Calculated properties

RPBE//rev-vdW-DF2 predicts that the reaction MoF* → Mo* + F* on Mo(321) precovered with 5.4 F per nm² (1.11 nm² cell) has an energy of the transition state less that on the clean surface, both relative to the gas of 1.25 eV.

transition-state theory on RPBE with PBEsol's prefactor predicts that a single rhodium adatom at the B-type step edge, with its triangular microfacet, on ruthenium (0001) (remark: the same calculation in r2SCAN+rVV10 missed its lab check on barriers; the prefactor is assumed, and may be tenfold off) has a rate per path of descending the step by exchange (25 °C) of 1.2 s⁻¹, a rate per path of descending the step by exchange (100 °C) of 380 s⁻¹, a rate per path of descending the step by exchange (250 °C) of 270000 s⁻¹ and a rate per path of descending the step by exchange (400 °C) of 1e+07 s⁻¹.

r²SCAN+SOC gives fcc silver (remark: not checked against measurements) a product ρλ of resistivity and mean free path (constant mean free path) of 8.51 ×10⁻¹⁶ Ω m².

HSE06 (partly with r²SCAN force constants) + T-matrix and Boltzmann transport predicts that a vacancy on O's site in monoclinic hafnium oxide (P2₁/c) (O site with CN = 4, charge q = 0, directional average) (remark: the same calculation in r2SCAN missed its lab check; the host's anharmonic force constants fit less well than usual; a lower structure may have been missed; this charge state may not be the stable one) has a threshold defect concentration (lowering the lattice thermal conductivity at 300 K by 10%) of 2e+20 cm⁻³.

LAK predicts that Hf2 Hg1 (I4/mmm) (crystal structure from r2SCAN) (remark: the lattice has imaginary phonons at 295 K in one or more functionals) has a ballistic conductance per area (across the (001) plane) of 0.308 ×10¹⁵ S/m², a ballistic conductance per area (across the (100) plane) of 0.504 ×10¹⁵ S/m², a ballistic conductance per area (across the (110) plane) of 0.558 ×10¹⁵ S/m², a ballistic conductance per area (across the (101) plane) of 0.492 ×10¹⁵ S/m² and a ballistic conductance per area (across the (111) plane) of 0.549 ×10¹⁵ S/m².

DFT (r2SCAN) gives an O atom (bonded to 2 Ga; 2.80 Å from the defect) at an O vacancy holding two H (charge 0; as two H on metals; the missing O was bonded to 2 In, 1 Ga and 1 Zn; nearest metals Zn at 1.9 Å, Ga at 2.1 Å, In at 2.5 Å, In at 3.1 Å and In at 3.6 Å) in amorphous In-Ga-Zn oxide (In:Ga:Zn = 3:2:1) (remark: such values missed their lab check; a learned potential made the glass) a quadrupole coupling C_Q of ¹⁷O of 4.69 MHz and a field-gradient asymmetry η of 0.55.

r²SCAN+rVV10 on rescaled rev-vdW-DF2 geometries predicts that F in place of one N atom 4.8 Å below the N-terminated ε-TaN(10-11) surface (remark: the same calculation in rev-vdW-DF2 missed its lab check on pure metals) has a substitution energy (F taken from gaseous HF minus ½ H2, N returned to gaseous NH3 minus 3/2 H2) of 3.55 eV.

DFT (r2SCAN) predicts that P42/nmc tetragonal HfO₂, Mn on 9.38% of cation sites, compensating O vacancies on 4.69% of O sites (zero external stress, random alloy modelled by one Hf₂₉Mn₃O₆₁ SQS) (remark: not checked against measurements; the tetragonal cell is distorted, and is tetragonal only on average) has a mean optical permittivity of 4.68.

rev-vdW-DF2//r²SCAN+rVV10 gives the reaction Mo(C6H6)2 → C12H11Mo* + H* (by C-H scission) at a full inhibitor layer of acetic acid (bound by AcOH → C2H3O2* + ½ H2; 7.4 per nm²) on bare W(110) (1.48 nm² cell) (remark: not checked against measurements; from a constrained structure, not a true saddle; the inhibitors move aside, over an unknown barrier) an activation barrier (from the adsorbed state) of 7.12 eV.

r²SCAN+rVV10 gives a top Al atom (originally bonded to 3 O) carrying 3 Cl and 2 NH3 (the surface has 3 H on its O atoms) on bare a-Al₂O₃ (1.11 nm² supercell) (remark: one patch of a glass that a learned potential made) a Bader charge of the Al atom of 2.53 e, a total Bader charge of the ligands of -2.50 e, an outward displacement of the Al atom of 1.96 Å, a length of the Al atom's shortest bond to the surface of 1.90 Å and a number of the Al atom's remaining bonds to the surface of 1.

HSE06 on r²SCAN geometries gives a Zn atom (bonded to 4 O; 2.58 Å from the defect) at interstitial H (charge +1; as a hydroxyl; nearest metals In at 2.3 Å, In at 2.6 Å, Zn at 2.6 Å, In at 2.6 Å and In at 2.8 Å) in In-Ga-Zn oxide (amorphous, 4:1:1 metal atomic ratio) (remark: such values missed their lab check; a learned potential made the glass) a quadrupole coupling C_Q of ⁶⁷Zn of -29.6 MHz.

r²SCAN+rVV10 on rescaled PBEsol geometries gives the step along [1-11] on the (110) surface of MoSi2 (C11b structure, unreconstructed, one layer high, from the vicinal (3 2 -1) surface with terraces 9.8 Å wide, second lowest-energy edge termination in PBEsol at midway chemical potentials, whose least coordinated atom is Si with 5 neighbours, with 1 more Si atom per period than the crystal and its terraces would have) (remark: this method missed its lab check) a step formation energy per period (chemical potentials midway between the pure elements' limits) of 883 meV, a step formation energy per length (chemical potentials midway between the pure elements' limits) of 195.6 meV/Å, a step formation energy per period (Mo-rich, at pure Mo's chemical potential) of 1251 meV and a step formation energy per period (Si-rich, at pure Si's chemical potential) of 516 meV.

DFT (r2SCAN) gives copper substituted for nickel at the (101) twin boundary in MnP-structured NiSi (replacing Ni at the most open boundary site, coverage of one solute atom per 1.01 nm²) (remark: not checked against measurements) a segregation energy from a substitutional site in bulk NiSi (negative if bound) of -0.51 eV.

optB88-vdW//rev-vdW-DF2 gives HMe-amd adsorbed on Al/Ni-terminated NiAl(110) (HMe-amd: N,N'-dimethylacetamidine) (remark: the same calculation in rev-vdW-DF2 missed its lab check) an adsorption energy (negative if bound) of -1.37 eV and a formation energy (against CH4(g), NH3(g) and H2(g)) of 3.12 eV.

PBE0-D3(BJ)//ωB97X-D3(BJ) predicts that H atom loss from gaseous Rh(O)H to form RhO (remark: not checked against measurements) has a bond dissociation energy at 0 K of 2.44 eV.

DFT (r2SCAN) predicts that GaAs (gallium arsenide) (F4̄3m) (compression ∥ [100], all other σij = 0) has a true compressive stress (at 24% compressive strain) of 9.56 GPa, a true compressive stress (at 26% compressive strain) of 9.45 GPa and a true compressive stress (at 28% compressive strain) of 9.24 GPa.